marcasite-type As2Os by DFT (LDA) => Hill shear modulus 130.9 GPa, Young's modulus (Voigt–Reuss–Hill average) 320.1 GPa, νH 0.223, longitudinal sound speed in the polycrystalline material 5.705 km/s, aggregate shear-wave velocity VS 3.407 km/s
CGe4 (space group I-4m2, No. 119) by PET-OMat-S (machine-learned potential) => Hill shear modulus 54.37 GPa, Young's modulus (Voigt–Reuss–Hill average) 134.2 GPa, c11 157.7 GPa, c12 40.99 GPa, c13 56.21 GPa, c33 133.5 GPa